Simulation summary

When GeSi₉ (space group R3m) is calculated with DFT (LDA), the enthalpy of formation is 0.0 eV per atom.